DFT results

DFT-HSE06 predicts that a Sn4PSe3(100) slab [I4/mmm, tetragonal] (11.6 Å slab) (remark: doubtful: it includes the strain energy of another functional's geometry) has a specific surface energy of 0.15 J m-2.
HSE12 predicts that a rock-salt chromium(III) nitride(001) slab (6.1 Å slab) (remark: not the ground state) has a computed energy gap of 0.00 eV.